Simulation summary

Compound  Symmetry  System  Method  Remark  Result
AlH(CH3) adsorbed on Al/Sc-terminated Al3Sc(111) precovered with 10.3 Sc per nm²  -  1.16 nm² cell  rev-vdW-DF2  an adsorbed state may be short-lived  sum of net atomic Bader charges over the adsorbate -1.55 e; adsorption-induced work function change -0.12 eV; top harmonic vibrational frequency of the adsorbed species 3001 1/cm
the gas-phase protolysis GeCl4 + HBr → GeBrCl3 + HCl  -  -  transition-state theory with Eckart tunneling on CCSD(T)//ωB97X-D3(BJ)  the same calculation in ωB97M-V missed its lab check on rates; its basis overbinds saddles with such heavy atoms, so the barrier is probably too low  log₁₀ of the second-order rate constant (cm³ molecule⁻¹ s⁻¹) in the infinite-pressure limit at 100 °C -33.4; log₁₀ of the second-order rate constant (cm³ molecule⁻¹ s⁻¹) in the infinite-pressure limit at 200 °C -29.1; log₁₀ of the second-order rate constant (cm³ molecule⁻¹ s⁻¹) in the infinite-pressure limit at 300 °C -26.2; log₁₀ of the second-order rate constant (cm³ molecule⁻¹ s⁻¹) in the infinite-pressure limit at 400 °C -24.1
substrate-free ZrO<sub>2</sub> film 6 cation layers thick, cut parallel to the (001) plane of the monoclinic P21/c crystal  -  La-doped on Zr sites in a 2×1 cell, 2 La and 1 O vacancy per 54 Å² cell, bare, dopants in the outermost cation layer  r2SCAN+rVV10  not checked against measurements; includes a lasting rearrangement of the host  solution energy (hexagonal La<sub>2</sub>O<sub>3</sub> consumed, monoclinic ZrO<sub>2</sub> formed) -0.685 eV per La; Δ(E<sub>vac</sub>,near − E<sub>vac</sub>,far) on doping (faces near to and far from the dopants) -2.11 eV
hexagonal 4H-SiC(11-20), initially bare, with F adsorbed at 11.2 per nm²  -  reaction F(g) → F(surface), surface unit cell of 1.07 nm²  RPBE//r2SCAN+rVV10  r2SCAN+rVV10 missed its lab check on metals; a rebuilt layer, which a real surface needn't reach  mean reaction energy between zero coverage and this coverage -5.06 eV
a-GaZnO (Ga:Zn = 1:2)  -  Ga atom (bonded to 4 O; 3.98 Å from the defect) at an O vacancy (charge 0; the missing O was bonded to 4 Zn; nearest metals Zn at 1.4 Å, Zn at 1.4 Å, Zn at 1.7 Å, Zn at 3.1 Å and Zn at 3.4 Å)  LAK on r2SCAN geometries  such values missed their lab check; a learned potential made the glass  ⁷¹Ga QCC (C_Q) -11.8 MHz
monoclinic ZrO<sub>2</sub>  P2<sub>1</sub>/c  Nb-Sc pair (Nb<sub>Zr</sub>–Sc<sub>Zr</sub>), charge +1, spin 1/2, about C1 symmetry, nucleus: O with 3 Zr at 2.04 to 2.18 Å, 2.87 Å from the atom with the most spin  r2SCAN on HSE06 geometries  a lower, rearranged state exists; in a test radical the isotropic part was over 25% off the all-electron value  ¹⁷O Fermi contact term -7.12 MHz; ¹⁷O dipolar hyperfine coupling T (A∥ = a<sub>iso</sub> + 2T) -7.51 MHz
amorphous phase of In-Ga-Zn-O with 2:1:3 cation stoichiometry  -  Ga atom (bonded to 4 O; 3.85 Å from the defect) at an O vacancy (charge 0; the missing O was bonded to 2 In and 1 Zn; nearest metals Zn at 1.3 Å, In at 2.1 Å, In at 2.2 Å, Ga at 2.9 Å and Ga at 3.0 Å)  HSE06 on r2SCAN geometries  such values missed their lab check; a learned potential made the glass  ⁷¹Ga QCC (C_Q) -7.9 MHz
a-SiO<sub>2</sub> (1.4 free OH nm⁻²)  -  etch step (*O)3Si(OH) + H2O(g) → (*O)2Si(OH)2 + *OH (H2O breaking the Si-O back bond), Si center with Si-O distances of 1.62, 1.63, 1.65 and 1.66 Å before reaction, 1.66 Å bond cleaved, 1.45 nm² simulation cell  HSE06-D3(BJ)//r2SCAN+rVV10 with a ωB97M-V cluster correction  r2SCAN+rVV10 missed its lab check on barriers; one patch of a glass that a learned potential made; one site of one small amorphous model; the surface is metastable, as it has a lower form  E<sub>a</sub> (from the adsorbed state) 0.60 eV; ΔE<sub>TS</sub> vs. isolated reactants -0.10 eV; reverse activation barrier 1.60 eV
F/H-terminated AlN(10-10) (F on every top Al, H on every top N) in which 3.2 N nm⁻² have each been exchanged for 3 F  -  surface unit cell of 0.93 nm²  RPBE//r2SCAN+rVV10  a rebuilt layer, which a real surface needn't reach  vacuum potential energy step change from the unmodified surface, relative to the deep-slab potential 0.93 eV
freestanding Hf<sub>0.5</sub>Zr<sub>0.5</sub>O<sub>2</sub> membrane with (010) faces and 6 cation layers, derived from the antipolar orthorhombic Pbca polymorph  -  indexing basis (a, b, c) = (10.0, 5.2, 5.1) Å, interleaved Hf and Zr planes, ε<sub>∥</sub> = +1.5% (biaxial), both faces bare  one-shot HSE06 on r2SCAN+rVV10 orbitals and geometries  not checked against measurements; it may have no barrier to the lower form; only metastable  γ<sub>surf</sub> (mean of both faces, relative to the equally strained crystal) 1.50 J m⁻²; energy relative to the unstrained bulk monoclinic (P21/c) phase 481.7 meV per cation
coherently strained Al<sub>0.25</sub>Ga<sub>0.75</sub>N on GaN(0001)  -  Ga atom (bonded to 4 N at 1.93 to 1.95 Å; 2.4 Å from the defect's centre; 6.1 Å into the GaN from the interface at the Ga face (0001) of GaN) at interstitial H (charge +1; 5.4 Å into the GaN from the interface at the N face (000-1) of GaN) in a stack  PBEsol ΔSCF on HSE06 geometries  atoms' shifts narrowly missed their lab check; one small model of the interface; the alloy is an ordered stand-in  initial-state Ga 2p CLS vs. the mean line of the defect-free GaN interior 0.36 eV; total Ga 2p BE shift minus its initial-state part (ref. mean line inside defect-free GaN) 0.01 eV
chlorine-assisted activation HI* + Cl* → HCl* + I* on Ir(111) precovered with 7.8 Cl per nm²  -  1.03 nm² surface supercell  r2SCAN+rVV10//rev-vdW-DF2  the same calculation in rev-vdW-DF2 missed its lab check on clean surfaces' barriers; the layer rearranges into a higher form than its reference, and a lower one may exist; the barrier may be too high, as the path starts above the reactants' lowest state; the search may have missed a lower arrangement of the layer  E<sub>act</sub> vs. separately adsorbed reactants 1.11 eV; reverse reaction barrier with respect to separately adsorbed products 1.85 eV